Calculated properties

| compound | symmetry | case | theory | remark | formation energy E$_{f}$ [eV] |
|---|---|---|---|---|---|
| tetragonal ordered W$_{2.5}$Mo$_{0.5}$Al | P-4m2, tetragonal | $\mathrm{V_{Mo}}$[0], 32-site supercell, all Δμ = 0 relative to the elemental phases | DFT-r2SCAN | - | 3.8 |
| CoNi5S8 | I-4m2 | neutral Ni vacancy (4-fold site), 28-atom cell, from the pure elements | DFT-HSE06 | doubtful: it includes the strain energy of another functional's geometry | 1.3 |
| rhombohedral thorium nitride (Th$_{3}$N$_{4}$) | R-3m, rhombohedral | $\mathrm{V_{Th}}$[0] (4-fold site), 28-atom simulation cell, N-rich chemical potentials | DFT-HSE06 | doubtful: it includes the strain energy of another functional's geometry | 9.5 |
| monoclinic Pd$_{3}$Pt$_{5}$Si$_{2}$Ge$_{6}$ | Pm, monoclinic | $\mathrm{V_{Pt}}$[0] (next to 4 Ge, 2 Pd, 2 Pt and 2 Si), 32-site supercell, all Δμ = 0 relative to the elemental phases | DFT-r2SCAN | - | 1.4 |
| monoclinic Ta$_{3}$TiC$_{3}$Si | Cm, monoclinic | $\mathrm{Ti_{Ta}}$[0] (site 3 of 3), 24-site supercell, all Δμ = 0 relative to the elemental phases | DFT-PBEsol | - | -0.5 |
| Cu2SnS2Se | Cm | neutral Sn-on-Se antisite, 36-atom cell, from the pure elements | DFT (LDA) | doubtful: it includes the strain energy of another functional's geometry | 0.6 |
| Sr2AgZn | P4/mmm | neutral Zn vacancy, 32-atom cell, from the pure elements | DFT-PBEsol | - | 0.5 |
| monoclinic GeSi$_{3}$C | Cm, monoclinic | $\mathrm{V_{C}}$[0] (next to 1 Ge and 3 Si), 40-site supercell, all Δμ = 0 relative to the elemental phases | DFT-HSE06 | doubtful: it includes the strain energy of another functional's geometry | -0.9 |
| Cu2Si | P-62m | neutral Cu vacancy (12-fold site), 27-atom cell, Si-rich | DFT-r2SCAN | - | 0.2 |
| orthorhombic tantalum tungsten sulfide (TaW$_{3}$S$_{8}$) | Imm2, orthorhombic | $\mathrm{V_{W}}$[0] (site 2 of 2), 24-site supercell, all Δμ = 0 relative to the elemental phases | BEEF-vdW | doubtful: it includes the strain energy of another functional's geometry | 4.8 |
| triclinic Ag$_{3}$MnP$_{2}$O$_{8}$ | P-1, triclinic | $\mathrm{O_{i}}$[0], 42-site supercell, all Δμ = 0 relative to the elemental phases | N12 | doubtful: it includes the strain energy of another functional's geometry | 1.9 |
| Pt5PdZn2 | Pbam | neutral Pt vacancy (site 2 of 3), 32-atom cell, from the pure elements | DFT-r2SCAN | - | 1.4 |
| tetragonal Sc-Pt-Pd compound ScPt$_{5}$Pd$_{2}$ | I4/mmm, tetragonal | $\mathrm{Pt_{Pd}}$[0], 32-site supercell, all Δμ = 0 relative to the elemental phases | DFT-r2SCAN | - | 0.0 |
| tetragonal Sr-Ir-Ag-Sn compound Sr$_{2}$Ir$_{3}$AgSn$_{4}$ | P-4m2, tetragonal | $\mathrm{Ag_{Sn}}$[0] (site 1 of 3), 30-site supercell, all Δμ = 0 relative to the elemental phases | PET-OMAD-S (machine-learned potential) | - | 1.6 |
| orthorhombic Ti-Al compound Ti$_{4}$Al$_{3}$ | Cmmm, orthorhombic | $\mathrm{V_{Ti}}$[0] (15-fold site), 28-atom simulation cell, Al-rich chemical potentials | DFT-r2SCAN | - | 3.1 |
| trigonal lanthanum yttrium lutetium oxide (La$_{3}$Y$_{2}$LuO$_{9}$) | P3m1, trigonal | $\mathrm{V_{La}}$[0] (site 2 of 3), 30-site supercell, all Δμ = 0 relative to the elemental phases | DFT-r2SCAN | - | 12.2 |
| tetragonal CaCu$_{2}$Bi$_{2}$O$_{4}$Se$_{2}$ | I4/mmm, tetragonal | $\mathrm{V_{Bi}}$[0], 33-site supercell, all Δμ = 0 relative to the elemental phases | SOGGA11 | doubtful: it includes the strain energy of another functional's geometry | 5.9 |
| monoclinic ordered Ga$_{2}$Se$_{1.5}$Te$_{1.5}$ | Cm, monoclinic | $\mathrm{V_{Se}}$[0] (site 2 of 3), 30-site supercell, all Δμ = 0 relative to the elemental phases | PET-OMat-S (machine-learned potential) | - | 1.9 |
| ScSb | P63/mmc | neutral Sb interstitial, 32-atom cell, Sb-rich | DFT-HSE06 | doubtful: it includes the strain energy of another functional's geometry | 2.8 |
| Ca2OsInO6 | P21/c | neutral O vacancy (next to 1 Os), 40-atom cell, from the pure elements | DFT-HSE06 | not the ground state; doubtful: it includes the strain energy of another functional's geometry | 4.5 |
| tetragonal Y-Ru-Pt compound Y$_{4}$RuPt$_{3}$ | P4/mmm, tetragonal | $\mathrm{Ru_{Y}}$[0] (14-fold site), 32-site supercell, all Δμ = 0 relative to the elemental phases | vdW-DF2 | doubtful: it includes the strain energy of another functional's geometry | 2.9 |
| monoclinic In$_{2}$Ga$_{3}$P$_{3}$S$_{3}$ | Pm, monoclinic | $\mathrm{V_{S}}$[0] (2-fold site), 33-site supercell, all Δμ = 0 relative to the elemental phases | r2SCAN+D4 | doubtful: it includes the strain energy of another functional's geometry | 1.6 |
| orthorhombic Pt-Au-Cu compound Pt$_{6}$AuCu$_{5}$ | Immm, orthorhombic | $\mathrm{Pt_{Cu}}$[0] (site 2 of 3), 36-site supercell, all Δμ = 0 relative to the elemental phases | DFT-PBEsol | - | 0.2 |
| tetragonal Mg-Rh-Al compound Mg$_{2}$Rh$_{2}$Al | P4/mbm, tetragonal | $\mathrm{Rh_{Al}}$[0], 40-site supercell, all Δμ = 0 relative to the elemental phases | SOGGA | doubtful: it includes the strain energy of another functional's geometry | 2.4 |
| tetragonal La-Zn-Al compound La$_{2}$Zn$_{5}$Al$_{3}$ | P-4m2, tetragonal | $\mathrm{C_{i}}$[0], 30-site supercell, all Δμ = 0 relative to the elemental phases | r2SCAN+SOC | doubtful: it includes the strain energy of another functional's geometry | 1.3 |
| rhombohedral Sc-Co-Pt compound Sc$_{2}$Co$_{3}$Pt | R-3m, rhombohedral | $\mathrm{Pt_{Co}}$[0], 24-site supercell, all Δμ = 0 relative to the elemental phases | DFT-r2SCAN | doubtful | -0.9 |
| monoclinic Pd-Au compound PdAu | C2/m, monoclinic | $\mathrm{Au_{Pd}}$[0], 36-atom simulation cell, Au-rich chemical potentials | r2SCAN+SOC | doubtful: it includes the strain energy of another functional's geometry | -0.2 |
| tetragonal Au-Cu compound AuCu$_{3}$ | I4/mmm, tetragonal | $\mathrm{V_{Cu}}$[0] (site 1 of 2), 32-atom simulation cell, Cu-rich chemical potentials | DFT-PBEsol | - | 1.0 |
| Hf3CuZn8 | Cm | neutral N interstitial, 36-atom cell, from the pure elements | DFT-r2SCAN | - | -0.9 |
| monoclinic Ca-Pt-Zn compound Ca$_{3}$Pt$_{7}$Zn$_{2}$ | C2/m, monoclinic | $\mathrm{V_{Pt}}$[0] (7-fold site), 36-site supercell, all Δμ = 0 relative to the elemental phases | DFT-HSE06 | doubtful: it includes the strain energy of another functional's geometry | 2.1 |
| LaInO | P4/nmm | neutral In-on-La antisite, 24-atom cell, from the pure elements | DFT-r2SCAN | - | 4.3 |
| ScZrSi | P4/nmm | neutral Sc vacancy, 24-atom cell, from the pure elements | DFT-HSE06 | doubtful: it includes the strain energy of another functional's geometry | 4.1 |